Simulation summary

- c-Si, Ga–vacancy pair (Ga_Si–V_Si), charge q = -1, electron spin 1, symmetry ≈ C_3v: DD-PBE0 on HSE06 geometries (remark: such values missed their lab check; not corrected for spin contamination) spin-spin contribution to the zero-field splitting D 693 MHz, spin-spin ZFS parameter abs(ESS) 0.00 MHz
- 4H-CSi, Mg at the Si position (Mg_Si), 4H polytype, charge state 0, S = 1, at the quasi-cubic Si site, approximately Cs symmetry: HSE06 (remark: such values missed their lab check; not corrected for spin contamination) spin-spin contribution to the zero-field splitting D 1639 MHz, spin-spin ZFS parameter abs(ESS) 210 MHz